Computed values

crystal & space group & system & functional & residual resistivity ρ0 [uOhm cm] & ρ_res/c (c = defect concentration) [μΩ cm per % of sites] \\
\hline
copper (Cu) & #225 & random substitution of copper by gallium, 12.0 per 100 lattice sites, atoms at rest, averaged over directions & r²SCAN + Kubo-Greenwood on PBEsol geometries & 9.2 & 0.77 \\
ruthenium (Ru) & #194 & random substitution of ruthenium by germanium, 6.2 per 100 lattice sites, atoms at rest, averaged over directions & PBEsol + Kubo-Greenwood & 50.5 & 8.1 \\